We ran r²SCAN on Ba$_{3}$Y$_{2}$F$_{12}$ in P4/mbm and found that its net moment is 0.0 μB per atom.
When the (010) surface of Zr2Ni3Al5 in Cmc21 (sites: 1) is calculated with RPA, on RPBE's structures, the adsorption energy of CO in the RPA is -2.01 eV.
We ran r²SCAN on an ordered Hf$_{0.5}$Ti$_{0.5}$Ru(110) slab in P4/mmm and found that its work function is 4.4 eV.
We ran r2SCAN+rVV10 on GeSi2S6 in C2/c and found that its shear modulus is 22 GPa and its Young's modulus is 53 GPa.
When Th$_{2}$Ni$_{7}$ in R$\bar{3}$m is calculated with r²SCAN, the volume is 14 Å³ per atom.
We ran r²SCAN on palladium selenate in C2/c and found that its volume is 15 Å³ per atom.
We ran r2SCANh on LaGa$_{28}$Al$_{3}$O$_{48}$ in P1 and found that its calculated band gap is 4.1 eV.
We ran r²SCAN on Ti$_{6}$Ga$_{2}$N in P$\bar{3}$m1 and found that its volume is 15 Å³ per atom.
We ran r2SCAN+U on Ba2GdCu2CoO7 in Pmmm and found that its net moment is 0.0 μB per atom.
When a (100) slab of cesium pentafluorotellurate(IV) in Pbcm is calculated with r2SCAN+rVV10, the surface energy is 0.2 J/m².
When a Mg$_{2}$Pd$_{2}$Ga(013) slab in Immm is calculated with r²SCAN, the work function is 3.9 eV.
When a HfMoAl(011) slab in Cmcm is calculated with r²SCAN, the surface energy is 2.4 J/m².
We ran r2SCAN+rVV10 on a monoclinic lithium metatitanate(101) slab and found that its surface energy is 1.0 J/m².
We ran r²SCAN on Er$_{6}$InGa$_{2}$ in Immm and found that its mean energy of a set of vacancies is 1.76 eV.
We ran r²SCAN on the (100) surface of Sc2W3O12 in Pbcn (remark: on (100), next to O and W) and found that its barrier to splitting adsorbed H2 in r2SCAN is 1.85 eV, its barrier to splitting gaseous H2 in r2SCAN is 1.695 eV, its energy of H2's fragments side by side in r2SCAN is 0.70 eV and its transition-state energy for splitting H2 in r2SCAN is 1.69 eV.
When Zr$_{2}$N in Pmmn is calculated with r²SCAN, the bulk modulus is 156 GPa.
We ran r²SCAN on a neutral oxygen-site vacancy in scandium tantalate in I4$_{1}$md and found that its change of the net moment by a vacancy is 0.00 μB.
When Rb$_{16}$Li$_{7}$AuAl$_{8}$H$_{48}$ in C2/m is calculated with r2SCANh, the volume is 15 Å³ per atom.
We ran HSEsol on Sr$_{32}$HfV$_{7}$N$_{32}$ in P1 and found that its density is 4.81 g/cm³ and its energy above competing phases is 23 meV/atom.
We ran RPBE on Y$_{4}$Co$_{4}$Ga in C2/m (compare: mixture) and found that its band gap in RPBE is 0.00 eV.
We ran r²SCAN on interstitial oxygen in ScHf$_{3}$N$_{4}$ in Pm$\bar{3}$m (remark: sensitive to the k-mesh) and found that its binding energy of one added O atom is 0.80 eV.
We ran r²SCAN on FeGa$_{7}$Al$_{24}$N$_{32}$ in Cm (remark: the magnetic order is undecided) and found that its largest atomic moment is 3.60 μB, its magnetisation is 0.09 T and its lead of parallel spins over the best other order is 0.0 meV per magnetic atom.
When Ti3GeO8 in C222 is calculated with HSE06 with spin-orbit coupling where it matters, at 300 K, the density-of-states mass of the electrons in HSE06 is 1.59 mₑ.
When kesterite-type copper zinc germanium sulfide is calculated with r2SCAN+rVV10, the surface energy of the lowest termination of (001) is 0.783 J/m² and the work function of the lowest termination of (001) is 5.77 eV.